DFT results

N-Si2 dangling bond near the polar GaN/Si3N4 interfaces, Ga-face (0001) GaN/a-Si3N4 interface 1, 5.4 Å into the Si3N4 by hybrid DFT (HSE06) (remark: one site in one model; shallow levels aren't counted) → stable charge with the Fermi level at the VBM of GaN 1 e, stable charge with the Fermi level at the CBM of GaN -1 e